Relaxed structures from a DFT study of the reaction N-H* + Mn(EtCp)2 → N-Mn(EtCp)* + EtCpH (first ligand exchange) on β-Si3N4(0001) with 6.0 NH2 and 6.0 NH per nm²

They can include metastable forms and reference structures, such as a clean host or a free molecule. Learned potentials proposed many of the starting structures, and made any amorphous part.

A slab (C14H63MnN69Si45, net moment 1 μB), relaxed in r2SCAN+rVV10 with the first 60 atoms held:
192
Lattice="13.1581 0 0 -6.5791 11.3953 0 0 0 30" pbc="T T F"
H 10.907 0.976 6
H 6.859 1.361 6
H 1.971 1.461 6
H 4.328 4.775 6
H 0.28 5.159 6
H 8.55 5.26 6
H -2.251 8.573 6
H 6.859 8.958 6
H 1.971 9.058 6
H 4.546 1.866 6.36
H -0.657 2.727 6.36
H 9.269 3.005 6.359
H -2.033 5.664 6.36
H 5.922 6.525 6.36
H 2.689 6.803 6.359
H 4.546 9.463 6.36
H -0.657 10.323 6.36
H -3.89 10.602 6.359
N 8.772 0 7.197
Si 10.487 0.212 7.197
Si 7.731 1.379 7.197
Si 1.52 2.207 7.197
N -0.203 2.392 7.197
N 4.609 2.426 7.197
N 8.752 2.779 7.197
N 2.193 3.798 7.197
Si 3.908 4.011 7.197
Si 1.152 5.177 7.197
Si 8.099 6.006 7.197
N -1.97 6.225 7.197
N 6.376 6.191 7.197
N 2.173 6.577 7.197
N -4.386 7.597 7.197
Si -2.672 7.809 7.197
Si 7.731 8.975 7.197
Si 1.52 9.804 7.197
N -0.203 9.989 7.197
N 4.609 10.023 7.197
N -4.406 10.375 7.197
N 4.386 0 8.649
N 10.985 1.02 8.649
N 1.97 1.372 8.649
N 6.783 1.406 8.649
Si 5.059 1.591 8.649
Si -1.152 2.42 8.649
Si 9.251 3.586 8.649
N -2.193 3.799 8.649
N 4.406 4.818 8.649
N 0.203 5.205 8.649
N 8.549 5.171 8.649
Si -1.52 5.389 8.649
Si 5.427 6.218 8.649
Si 2.672 7.384 8.649
N 4.386 7.597 8.649
N -2.173 8.617 8.649
N 1.97 8.969 8.649
N 6.782 9.003 8.649
Si 5.059 9.188 8.649
Si -1.152 10.017 8.649
Si -3.908 11.183 8.649
N 8.772 0 10.131
Si 10.493 0.2 10.1
Si 7.738 1.39 10.102
Si 1.506 2.208 10.102
N -0.219 2.393 10.094
N 4.617 2.412 10.094
N 8.759 2.793 10.095
N 2.193 3.798 10.13
Si 3.914 3.998 10.102
Si 1.159 5.189 10.102
Si 8.084 6.007 10.101
N -1.962 6.212 10.094
N 6.359 6.19 10.095
N 2.181 6.591 10.095
N -4.387 7.598 10.132
Si -2.666 7.798 10.102
Si 7.738 8.988 10.102
Si 1.506 9.804 10.102
N -0.219 9.987 10.095
N 4.617 10.009 10.095
N -4.398 10.389 10.094
N 10.988 1.006 11.552
N 1.951 1.375 11.556
N 6.794 1.419 11.556
Si 5.074 1.586 11.555
Si -1.164 2.411 11.554
Si 9.245 3.603 11.556
N -2.194 3.801 11.649
N 4.411 4.798 11.557
N 0.215 5.218 11.556
N 8.532 5.176 11.555
Si -1.504 5.388 11.555
Si 5.417 6.202 11.558
Si 2.668 7.399 11.558
N -2.169 8.6 11.557
N 1.954 8.973 11.557
N 6.795 9.019 11.557
Si 5.075 9.184 11.557
Si -1.163 10.004 11.557
Si -3.911 11.199 11.555
N -2.192 11.394 11.648
N 4.388 7.595 11.654
N -0.16 2.42 12.936
N 4.559 2.448 12.937
N 8.749 2.727 12.939
N 6.426 6.216 12.94
N -2.014 6.255 12.937
N 2.172 6.524 12.941
N -0.157 10.013 12.94
N 4.554 10.053 12.935
N -4.401 10.322 12.937
Si 10.472 0.233 13.014
Si 7.719 1.365 13.021
Si 1.534 2.207 13.02
Si 3.893 4.02 13.02
Si 1.143 5.16 13.019
Si 8.122 6.009 13.018
Si -2.681 7.827 13.021
Si 7.725 8.964 13.02
Si 1.538 9.807 13.019
N 8.769 0.003 13.185
N 2.188 3.796 13.18
N -4.386 7.599 13.19
H 4.146 1.815 13.621
H 9.508 2.679 13.618
H -0.498 3.1 13.617
H -2.428 5.619 13.618
H 2.935 6.467 13.616
H 6.085 6.907 13.607
H 4.126 9.422 13.612
H -3.646 10.281 13.62
H -0.497 10.691 13.622
N 10.913 1.142 14.416
N 6.718 1.293 14.429
N 2.088 1.374 14.429
N 4.327 4.926 14.416
N 0.143 5.091 14.429
N 8.701 5.177 14.418
N -2.244 8.729 14.43
N 6.707 8.909 14.41
N 2.105 8.978 14.432
H 11.892 1.351 14.549
H 6.02 9.64 14.516
H 1.775 0.423 14.564
H 6.046 2.035 14.562
H 8.402 4.226 14.576
H 5.296 5.16 14.563
H -0.518 5.842 14.565
H 1.786 8.028 14.564
H -1.265 8.932 14.574
H 10.481 0.822 15.271
H 7.213 1.085 15.285
H 2.039 1.909 15.284
H 3.87 4.686 15.284
H 0.643 4.878 15.281
H 8.735 5.714 15.271
H -2.693 8.424 15.282
H 7.132 8.662 15.292
H 2.013 9.519 15.282
H 6.702 6.523 15.829
H 4.382 7.861 15.96
H 7.002 3.584 16.437
H 5.525 10.926 16.515
C 6.018 6.518 16.665
C 4.798 7.244 16.745
H 9.729 0.07 17.105
H -5.293 9.829 17.082
H 3.467 9.737 17.336
C 7.129 3.491 17.517
C 5.221 10.985 17.565
H 7.979 2.832 17.706
C 3.721 10.738 17.688
H 8.274 5.303 17.768
H 12.024 0.616 17.885
H 6.23 3.016 17.917
C 6.203 5.786 17.862
C 4.217 6.963 18.022
C 7.354 9.578 18.003
C 7.346 4.868 18.152
Mn 6.027 7.899 18.292
H 3.275 7.337 18.396
C 6.063 10.038 18.363
C 5.097 6.065 18.708
H 3.387 10.826 18.723
H -4.367 8.207 19.013
C 7.839 8.717 19.018
H 7.473 4.767 19.234
C 5.74 9.451 19.625
H 4.955 5.666 19.703
C 6.844 8.633 20.035
H 4.832 9.614 20.187
H 6.921 8.083 20.961

A slab (C14H63MnN69Si45, net moment 1 μB), relaxed in r2SCAN+rVV10 with the first 60 atoms held:
192
Lattice="13.1581 0 0 -6.5791 11.3953 0 0 0 30" pbc="T T F"
H 10.907 0.976 6
H 6.859 1.361 6
H 1.971 1.461 6
H 4.328 4.775 6
H 0.28 5.159 6
H 8.55 5.26 6
H -2.251 8.573 6
H 6.859 8.958 6
H 1.971 9.058 6
H 4.546 1.866 6.36
H -0.657 2.727 6.36
H 9.269 3.005 6.359
H -2.033 5.664 6.36
H 5.922 6.525 6.36
H 2.689 6.803 6.359
H 4.546 9.463 6.36
H -0.657 10.323 6.36
H -3.89 10.602 6.359
N 8.772 0 7.197
Si 10.487 0.212 7.197
Si 7.731 1.379 7.197
Si 1.52 2.207 7.197
N -0.203 2.392 7.197
N 4.609 2.426 7.197
N 8.752 2.779 7.197
N 2.193 3.798 7.197
Si 3.908 4.011 7.197
Si 1.152 5.177 7.197
Si 8.099 6.006 7.197
N -1.97 6.225 7.197
N 6.376 6.191 7.197
N 2.173 6.577 7.197
N -4.386 7.597 7.197
Si -2.672 7.809 7.197
Si 7.731 8.975 7.197
Si 1.52 9.804 7.197
N -0.203 9.989 7.197
N 4.609 10.023 7.197
N -4.406 10.375 7.197
N 4.386 0 8.649
N 10.985 1.02 8.649
N 1.97 1.372 8.649
N 6.783 1.406 8.649
Si 5.059 1.591 8.649
Si -1.152 2.42 8.649
Si 9.251 3.586 8.649
N -2.193 3.799 8.649
N 4.406 4.818 8.649
N 0.203 5.205 8.649
N 8.549 5.171 8.649
Si -1.52 5.389 8.649
Si 5.427 6.218 8.649
Si 2.672 7.384 8.649
N 4.386 7.597 8.649
N -2.173 8.617 8.649
N 1.97 8.969 8.649
N 6.782 9.003 8.649
Si 5.059 9.188 8.649
Si -1.152 10.017 8.649
Si -3.908 11.183 8.649
N 8.772 0 10.132
Si 10.493 0.2 10.102
Si 7.738 1.391 10.103
Si 1.506 2.207 10.102
N -0.219 2.391 10.095
N 4.618 2.413 10.095
N 8.76 2.793 10.095
N 2.193 3.798 10.132
Si 3.914 3.998 10.102
Si 1.159 5.188 10.101
Si 8.085 6.007 10.103
N -1.962 6.212 10.095
N 6.36 6.191 10.096
N 2.181 6.59 10.093
N -4.386 7.597 10.132
Si -2.665 7.798 10.102
Si 7.738 8.987 10.102
Si 1.505 9.805 10.1
N -0.219 9.989 10.094
N 4.617 10.01 10.095
N -4.397 10.388 10.095
N 10.989 1.003 11.556
N 1.953 1.374 11.556
N 6.797 1.422 11.558
Si 5.077 1.588 11.557
Si -1.163 2.407 11.556
Si 9.246 3.603 11.556
N -2.193 3.798 11.649
N 4.41 4.801 11.556
N 0.215 5.216 11.555
N 8.531 5.176 11.558
Si -1.505 5.384 11.556
Si 5.415 6.207 11.557
Si 2.667 7.399 11.553
N -2.166 8.599 11.557
N 1.95 8.972 11.551
N 6.794 9.017 11.558
Si 5.074 9.186 11.557
Si -1.161 10.005 11.558
Si -3.909 11.198 11.556
N 4.388 0 11.65
N 4.385 7.598 11.651
N -0.156 2.415 12.937
N 4.562 2.454 12.937
N 8.754 2.73 12.939
N -2.017 6.25 12.938
N 6.42 6.217 12.941
N 2.181 6.506 12.929
N -0.154 10.022 12.941
N 4.562 10.052 12.939
N -4.401 10.32 12.938
Si 10.477 0.231 13.022
Si 7.723 1.37 13.025
Si 1.538 2.202 13.021
Si 3.895 4.024 13.018
Si 1.142 5.151 13.017
Si 8.114 6.007 13.022
Si -2.684 7.821 13.016
Si 7.723 8.961 13.02
Si 1.544 9.812 13.013
N 8.772 0.006 13.19
N 2.192 3.792 13.184
N 8.771 7.597 13.185
H 4.151 1.82 13.622
H 9.509 2.69 13.623
H -0.5 3.087 13.622
H -2.432 5.617 13.621
H 2.951 6.441 13.596
H 6.079 6.89 13.626
H 4.126 9.42 13.612
H -3.647 10.28 13.622
H -0.491 10.719 13.606
N 10.921 1.135 14.426
N 6.717 1.308 14.425
N 2.099 1.371 14.43
N 4.323 4.932 14.427
N 0.145 5.086 14.426
N 8.674 5.179 14.433
H 1.838 7.965 14.403
N -2.236 8.719 14.427
N 2.126 8.934 14.373
N 6.723 8.898 14.431
H 6.048 9.641 14.549
H 1.784 0.423 14.573
H 11.901 1.331 14.571
H 6.049 2.055 14.553
H 8.358 4.23 14.573
H 5.301 5.133 14.581
H -0.524 5.827 14.578
H -1.247 8.88 14.559
H 10.466 0.85 15.28
H 7.184 1.075 15.29
H 2.056 1.91 15.284
H 3.872 4.618 15.275
H 0.616 4.821 15.279
H 8.608 5.718 15.285
H -2.668 8.384 15.278
H 7.234 8.727 15.287
H 2.038 9.361 15.284
H -0.031 10.161 15.872
H 4.024 7.955 15.96
H 1.628 6.82 16.197
H -2.612 10.966 16.453
H 2.391 11.079 16.606
H 6.176 7.026 16.706
C 0.294 10.354 16.884
C 4.227 7.927 17.034
H 4.909 5.867 17.112
C 1.784 7.058 17.24
C 5.292 6.866 17.327
H 4.613 8.914 17.309
C 1.577 10.828 17.274
H -1.989 8.755 17.462
H -3.898 10.369 17.508
C -2.866 10.727 17.488
C 2.956 7.65 17.776
C -0.49 10.147 18.042
H 3.765 0.253 18.071
C -1.909 9.673 18.053
H -0.163 6.487 18.16
Mn 1.307 8.955 18.174
C 0.833 6.889 18.276
H 5.593 6.886 18.376
C 1.596 10.917 18.7
H -2.195 9.41 19.075
C 2.727 7.848 19.175
C 0.312 10.489 19.169
H 2.414 11.274 19.309
C 1.411 7.371 19.486
H 3.439 8.259 19.876
H -0.009 10.439 20.2
H 0.948 7.36 20.462

A slab (C14H63MnN69Si45, net moment 1 μB), relaxed in r2SCAN+rVV10 with the first 60 atoms held:
192
Lattice="13.1581 0 0 -6.5791 11.3953 0 0 0 30" pbc="T T F"
H 10.907 0.976 6
H 6.859 1.361 6
H 1.971 1.461 6
H 4.328 4.775 6
H 0.28 5.159 6
H 8.55 5.26 6
H -2.251 8.573 6
H 6.859 8.958 6
H 1.971 9.058 6
H 4.546 1.866 6.36
H -0.657 2.727 6.36
H 9.269 3.005 6.359
H -2.033 5.664 6.36
H 5.922 6.525 6.36
H 2.689 6.803 6.359
H 4.546 9.463 6.36
H -0.657 10.323 6.36
H -3.89 10.602 6.359
N 8.772 0 7.197
Si 10.487 0.212 7.197
Si 7.731 1.379 7.197
Si 1.52 2.207 7.197
N -0.203 2.392 7.197
N 4.609 2.426 7.197
N 8.752 2.779 7.197
N 2.193 3.798 7.197
Si 3.908 4.011 7.197
Si 1.152 5.177 7.197
Si 8.099 6.006 7.197
N -1.97 6.225 7.197
N 6.376 6.191 7.197
N 2.173 6.577 7.197
N -4.386 7.597 7.197
Si -2.672 7.809 7.197
Si 7.731 8.975 7.197
Si 1.52 9.804 7.197
N -0.203 9.989 7.197
N 4.609 10.023 7.197
N -4.406 10.375 7.197
N 4.386 0 8.649
N 10.985 1.02 8.649
N 1.97 1.372 8.649
N 6.783 1.406 8.649
Si 5.059 1.591 8.649
Si -1.152 2.42 8.649
Si 9.251 3.586 8.649
N -2.193 3.799 8.649
N 4.406 4.818 8.649
N 0.203 5.205 8.649
N 8.549 5.171 8.649
Si -1.52 5.389 8.649
Si 5.427 6.218 8.649
Si 2.672 7.384 8.649
N 4.386 7.597 8.649
N -2.173 8.617 8.649
N 1.97 8.969 8.649
N 6.782 9.003 8.649
Si 5.059 9.188 8.649
Si -1.152 10.017 8.649
Si -3.908 11.183 8.649
N 8.772 0 10.136
Si 10.494 0.2 10.103
Si 7.738 1.391 10.104
Si 1.506 2.207 10.102
N -0.219 2.392 10.093
N 4.619 2.413 10.094
N 8.76 2.792 10.095
N 2.193 3.798 10.132
Si 3.915 3.998 10.102
Si 1.159 5.189 10.101
Si 8.086 6.005 10.103
N -1.962 6.212 10.094
N 6.361 6.19 10.094
N 2.18 6.591 10.093
N -4.386 7.597 10.133
Si -2.665 7.798 10.102
Si 7.738 8.987 10.102
Si 1.505 9.805 10.102
N -0.22 9.99 10.094
N 4.618 10.01 10.094
N -4.398 10.388 10.094
N 4.385 0.001 11.647
N 10.994 1.001 11.559
N 1.95 1.374 11.556
N 6.797 1.422 11.56
Si 5.076 1.587 11.556
Si -1.163 2.41 11.554
Si 9.247 3.6 11.558
N -2.193 3.799 11.647
N 4.413 4.8 11.556
N 0.215 5.218 11.554
N 8.531 5.173 11.558
Si -1.505 5.386 11.555
Si 5.416 6.206 11.555
Si 2.666 7.401 11.553
N 4.385 7.595 11.647
N -2.167 8.6 11.558
N 1.947 8.973 11.556
N 6.795 9.017 11.557
Si 5.075 9.181 11.554
Si -1.164 10.007 11.556
Si -3.912 11.198 11.556
N -0.154 2.434 12.933
N 4.551 2.451 12.934
N 8.764 2.718 12.939
N 6.422 6.22 12.937
N -2.016 6.25 12.938
N 2.182 6.51 12.929
N -0.159 10.027 12.937
N 4.551 10.04 12.935
N -4.403 10.32 12.938
Si 10.481 0.224 13.023
Si 7.723 1.364 13.028
Si 1.538 2.209 13.018
Si 3.897 4.026 13.018
Si 1.144 5.157 13.014
Si 8.117 6.006 13.022
Si -2.681 7.823 13.021
Si 7.724 8.959 13.02
Si 1.534 9.805 13.023
N 2.193 3.797 13.186
N -4.386 7.596 13.187
N 2.196 11.394 13.205
H 4.13 1.817 13.612
H 9.513 2.683 13.629
H -0.489 3.12 13.609
H -2.428 5.617 13.623
H 2.946 6.457 13.602
H 6.081 6.896 13.62
H 4.116 9.403 13.601
H -3.647 10.277 13.621
H -0.497 10.706 13.618
N 10.971 1.114 14.423
N 6.699 1.317 14.416
N 2.092 1.374 14.426
N 4.339 4.931 14.425
N 0.147 5.091 14.426
N 8.675 5.173 14.43
N -2.234 8.723 14.429
N 2.08 8.928 14.397
N 6.716 8.897 14.424
H 11.954 1.353 14.452
H 6.012 2.054 14.49
H 1.773 7.969 14.472
H 1.783 0.421 14.558
H 8.362 4.223 14.566
H 5.321 5.131 14.558
H -0.511 5.843 14.575
H -1.253 8.929 14.553
H 6.057 9.652 14.553
H 10.684 0.7 15.3
H 7.155 1.153 15.302
H 2.033 1.907 15.282
H 3.913 4.603 15.281
H 0.648 4.862 15.273
H 8.611 5.708 15.285
H -2.656 8.394 15.286
H 7.193 8.667 15.285
H 2.121 9.385 15.297
H 8.833 0.065 15.782
H 4.366 8.337 15.877
H 2.408 6.649 16.098
C 2.137 11.354 16.853
C 4.27 8.394 16.952
H 0.342 10.051 16.987
C 2.368 6.642 17.19
H 0.296 5.995 17.325
H 0.512 7.749 17.293
H 2.732 5.653 17.499
H 5.841 9.875 17.537
C 1.13 10.594 17.492
H 10.425 1.133 17.679
C 0.931 6.814 17.67
C 3.329 7.664 17.718
C 5.038 9.214 17.828
C 9.566 0.501 17.851
Mn 3.062 9.809 18.047
H 0.877 6.84 18.76
C 1.34 10.64 18.899
C 9.076 0.066 19.122
C 3.498 8.038 19.08
C 4.565 8.987 19.16
H -1.276 11.312 19.499
H -0.007 9.142 19.576
H 2.927 7.656 19.914
C 0.444 10.066 19.949
H 9.483 0.33 20.087
H 4.955 9.432 20.063
C -0.658 11.046 20.359
H 6.351 0.573 20.755
H 1.039 9.793 20.826
H -1.305 10.615 21.125

A slab (C14H63MnN69Si45, net moment 5 μB), relaxed in r2SCAN+rVV10 with the first 60 atoms held:
192
Lattice="13.1581 0 0 -6.5791 11.3953 0 0 0 30" pbc="T T F"
H 10.907 0.976 6
H 6.859 1.361 6
H 1.971 1.461 6
H 4.328 4.775 6
H 0.28 5.159 6
H 8.55 5.26 6
H -2.251 8.573 6
H 6.859 8.958 6
H 1.971 9.058 6
H 4.546 1.866 6.36
H -0.657 2.727 6.36
H 9.268 3.005 6.359
H -2.033 5.664 6.36
H 5.922 6.525 6.36
H 2.69 6.803 6.359
H 4.546 9.463 6.36
H -0.657 10.323 6.36
H -3.89 10.602 6.359
N 8.772 0 7.197
Si 10.487 0.212 7.197
Si 7.731 1.378 7.197
Si 1.52 2.207 7.197
N -0.203 2.392 7.197
N 4.609 2.426 7.197
N 8.752 2.779 7.197
N 2.193 3.798 7.197
Si 3.908 4.011 7.197
Si 1.152 5.177 7.197
Si 8.099 6.006 7.197
N -1.97 6.225 7.197
N 6.376 6.19 7.197
N 2.173 6.577 7.197
N -4.386 7.597 7.197
Si -2.672 7.809 7.197
Si 7.731 8.975 7.197
Si 1.52 9.804 7.197
N -0.203 9.989 7.197
N 4.609 10.023 7.197
N -4.406 10.375 7.197
N 4.386 0 8.649
N 10.985 1.02 8.649
N 1.97 1.372 8.649
N 6.782 1.406 8.649
Si 5.059 1.591 8.649
Si -1.152 2.42 8.649
Si 9.251 3.586 8.649
N -2.193 3.798 8.649
N 4.406 4.818 8.649
N 0.203 5.205 8.649
N 8.549 5.171 8.649
Si -1.52 5.39 8.649
Si 5.427 6.218 8.649
Si 2.672 7.384 8.649
N 4.386 7.597 8.649
N -2.173 8.617 8.649
N 1.97 8.969 8.649
N 6.782 9.003 8.649
Si 5.059 9.188 8.649
Si -1.152 10.017 8.649
Si -3.908 11.183 8.649
N 8.772 0.001 10.134
Si 10.493 0.201 10.103
Si 7.737 1.391 10.104
Si 1.506 2.207 10.103
N -0.219 2.391 10.094
N 4.618 2.413 10.095
N 8.76 2.792 10.095
N 2.193 3.798 10.131
Si 3.914 3.998 10.103
Si 1.159 5.188 10.102
Si 8.085 6.006 10.103
N -1.962 6.212 10.095
N 6.36 6.19 10.095
N 2.181 6.59 10.094
N -4.386 7.597 10.132
Si -2.665 7.798 10.102
Si 7.738 8.987 10.102
Si 1.505 9.805 10.1
N -0.22 9.99 10.095
N 4.617 10.01 10.095
N -4.399 10.389 10.095
N 4.386 0.001 11.649
N 10.992 1.002 11.559
N 1.951 1.375 11.557
N 6.796 1.422 11.56
Si 5.075 1.588 11.556
Si -1.162 2.409 11.556
Si 9.248 3.602 11.556
N -2.192 3.799 11.647
N 4.412 4.799 11.557
N 0.216 5.219 11.557
N 8.532 5.175 11.557
Si -1.504 5.386 11.556
Si 5.415 6.205 11.557
Si 2.667 7.4 11.554
N -2.166 8.599 11.558
N 1.95 8.973 11.552
N 6.793 9.017 11.556
Si 5.073 9.183 11.556
Si -1.163 10.007 11.557
Si -3.912 11.199 11.557
N 4.385 7.596 11.65
N -0.154 2.425 12.936
N 4.556 2.451 12.936
N 8.76 2.725 12.939
N -2.017 6.249 12.939
N 6.423 6.218 12.937
N 2.179 6.516 12.933
N -0.157 10.026 12.939
N 4.557 10.047 12.938
N -4.404 10.319 12.938
Si 10.479 0.228 13.024
Si 7.723 1.37 13.026
Si 1.539 2.209 13.021
Si 3.897 4.026 13.023
Si 1.144 5.159 13.019
Si 8.117 6.005 13.021
Si -2.683 7.822 13.019
Si 7.724 8.957 13.016
Si 1.538 9.81 13.013
N 8.773 0.004 13.199
N 2.193 3.798 13.185
N 8.772 7.595 13.184
H 4.138 1.818 13.617
H 9.514 2.687 13.624
H -0.493 3.105 13.616
H -2.433 5.616 13.621
H 2.947 6.455 13.603
H 6.082 6.889 13.624
H 4.126 9.414 13.612
H -3.648 10.276 13.621
H -0.493 10.715 13.612
N 10.946 1.127 14.424
N 6.709 1.32 14.423
N 2.099 1.376 14.428
N 4.336 4.932 14.422
N 0.148 5.094 14.43
N 8.676 5.177 14.431
N -2.24 8.721 14.428
N 2.106 8.946 14.392
N 6.718 8.894 14.425
H 11.927 1.348 14.52
H 6.025 2.06 14.504
H 1.808 7.984 14.472
H -1.258 8.921 14.55
H 6.055 9.65 14.534
H 1.787 0.426 14.57
H 8.361 4.228 14.574
H 5.311 5.136 14.581
H -0.523 5.835 14.574
H 10.552 0.808 15.297
H 7.19 1.176 15.301
H 2.067 1.913 15.282
H 3.856 4.701 15.28
H 0.634 4.855 15.283
H 8.62 5.716 15.284
H -2.652 8.377 15.285
H 7.237 8.74 15.28
H 2.02 9.433 15.273
H 4.241 7.53 15.787
H -0.067 10.123 15.922
H 8.778 0.04 15.998
H 1.738 6.916 16.579
C 3.906 7.418 16.809
H -2.316 10.685 16.76
H 5.347 0.655 17.022
C -0.233 10.125 17.003
H 6.658 7.386 17.113
H 6.042 9.84 17.089
C 2.122 11.222 17.057
C 2.586 7.086 17.229
H -0.464 9.091 17.286
C -1.436 11.018 17.313
C 1.023 10.579 17.683
H 10.601 0.675 17.895
Mn 3.126 9.261 17.944
H 7.565 9.558 17.94
C 4.724 7.535 17.969
C 6.189 7.86 17.981
C 6.49 9.361 17.965
C 9.673 0.143 18.051
H -1.666 11.009 18.381
C 2.584 7.007 18.642
H 6.648 7.411 18.867
H 6.084 9.849 18.855
C 3.895 7.289 19.098
C 1.322 10.489 19.065
H 1.73 6.783 19.264
C 2.588 11.083 19.298
H 0.692 10.034 19.817
H 4.221 7.306 20.129
H 3.079 11.186 20.255

A slab (C7H53MnN69Si45, net moment 1 μB), relaxed in r2SCAN+rVV10 with the first 60 atoms held:
175
Lattice="13.1581 0 0 -6.5791 11.3953 0 0 0 30" pbc="T T F"
H 10.907 0.976 6
H 6.859 1.361 6
H 1.971 1.461 6
H 4.328 4.775 6
H 0.28 5.159 6
H 8.55 5.26 6
H -2.251 8.573 6
H 6.859 8.958 6
H 1.971 9.058 6
H 4.546 1.866 6.36
H -0.657 2.727 6.36
H 9.269 3.005 6.359
H -2.033 5.664 6.36
H 5.922 6.525 6.36
H 2.689 6.803 6.359
H 4.546 9.463 6.36
H -0.657 10.323 6.36
H -3.89 10.602 6.359
N 8.772 0 7.197
Si 10.487 0.212 7.197
Si 7.731 1.379 7.197
Si 1.52 2.207 7.197
N -0.203 2.392 7.197
N 4.609 2.426 7.197
N 8.752 2.779 7.197
N 2.193 3.798 7.197
Si 3.908 4.011 7.197
Si 1.152 5.177 7.197
Si 8.099 6.006 7.197
N -1.97 6.225 7.197
N 6.376 6.191 7.197
N 2.173 6.577 7.197
N -4.386 7.597 7.197
Si -2.672 7.809 7.197
Si 7.731 8.975 7.197
Si 1.52 9.804 7.197
N -0.203 9.989 7.197
N 4.609 10.023 7.197
N -4.406 10.375 7.197
N 4.386 0 8.649
N 10.985 1.02 8.649
N 1.97 1.372 8.649
N 6.783 1.406 8.649
Si 5.059 1.591 8.649
Si -1.152 2.42 8.649
Si 9.251 3.586 8.649
N -2.193 3.799 8.649
N 4.406 4.818 8.649
N 0.203 5.205 8.649
N 8.549 5.171 8.649
Si -1.52 5.389 8.649
Si 5.427 6.218 8.649
Si 2.672 7.384 8.649
N 4.386 7.597 8.649
N -2.173 8.617 8.649
N 1.97 8.969 8.649
N 6.782 9.003 8.649
Si 5.059 9.188 8.649
Si -1.152 10.017 8.649
Si -3.908 11.183 8.649
N 8.766 0.003 10.125
Si 10.487 0.207 10.103
Si 7.738 1.397 10.097
Si 1.504 2.206 10.104
N -0.22 2.392 10.099
N 4.605 2.409 10.09
N 8.76 2.797 10.098
N 2.188 3.798 10.13
Si 3.907 3.996 10.098
Si 1.154 5.188 10.104
Si 8.088 6.007 10.102
N -1.961 6.212 10.096
N 6.362 6.185 10.094
N 2.175 6.591 10.095
N -4.381 7.597 10.13
Si -2.66 7.798 10.105
Si 7.744 8.985 10.099
Si 1.507 9.808 10.095
N -0.219 9.982 10.104
N 4.61 10.011 10.088
N -4.395 10.39 10.097
N 10.965 1.019 11.549
N 6.785 1.439 11.538
N 1.972 8.979 11.546
N 6.796 8.996 11.548
Si 5.075 9.166 11.528
N 1.955 1.379 11.559
Si 5.066 1.588 11.553
Si -1.17 2.403 11.561
Si 9.249 3.607 11.562
N 4.4 4.798 11.552
N 0.211 5.223 11.559
N 8.531 5.179 11.558
Si -1.507 5.388 11.561
Si 5.415 6.193 11.551
Si 2.666 7.393 11.556
N 4.386 7.58 11.64
N -2.166 8.596 11.567
Si -1.147 9.992 11.58
Si -3.907 11.2 11.56
N -2.192 3.801 11.655
N -2.181 11.385 11.668
N 4.536 2.456 12.925
N 6.416 6.205 12.938
N -2.024 6.253 12.942
N 4.553 10.048 12.871
N -4.416 10.327 12.938
Si 10.503 0.233 13.037
Si 7.699 1.4 13.004
Si 1.52 2.205 13.026
N -0.178 2.374 12.952
N 8.74 2.754 12.953
Si 3.874 4.025 13.011
Si 1.126 5.171 13.03
Si 8.112 6.002 13.025
N 2.158 6.541 12.951
Si -2.693 7.822 13.028
Si 7.719 8.964 13.013
Si 1.58 9.845 12.987
N -0.128 9.975 12.981
N 8.756 0.049 13.137
N 2.171 3.803 13.181
N 8.757 7.596 13.188
H 4.128 1.821 13.61
H 9.486 2.674 13.644
H -2.423 5.616 13.629
H 2.914 6.461 13.63
H 6.042 6.842 13.636
H -3.667 10.282 13.628
H -0.444 10.707 13.624
H -0.556 2.968 13.687
H 4.699 9.555 13.74
N 6.654 1.286 14.365
N 2.104 1.389 14.435
N 4.32 4.928 14.423
N 0.129 5.095 14.438
N 8.671 5.187 14.44
H 3.007 8.547 14.368
N -2.269 8.733 14.433
N 6.724 8.949 14.444
H 5.993 2.032 14.517
N 2.245 9.202 14.509
H 1.787 0.442 14.585
N 10.75 0.781 14.6
H 8.377 4.235 14.6
H 5.308 5.08 14.569
H -0.523 5.848 14.596
H -1.299 8.973 14.57
H 6.326 9.835 14.732
H 11.664 1.018 14.961
H 1.552 8.684 15.04
H 7.126 1 15.212
H 7.192 8.528 15.236
H 2.043 1.933 15.285
H 3.878 4.595 15.269
H 0.62 4.846 15.285
H 8.672 5.731 15.29
H -2.712 8.437 15.291
Mn 2.82 11.118 15.579
H 10.406 3.026 15.931
H 8.069 1.867 16.93
H 0.234 10.849 16.933
C 10.6 3.109 17.002
C 8.533 0.903 17.086
H -1.745 3.822 17.147
C 1.292 11.026 17.064
H 11.9 1.393 17.15
C 9.911 0.695 17.405
H 2.128 8.982 17.399
C 2.281 10.052 17.382
H 9.71 3.521 17.484
C 10.96 1.748 17.586
C 3.524 10.692 17.581
H 4.461 10.208 17.817
H 11.154 1.854 18.661
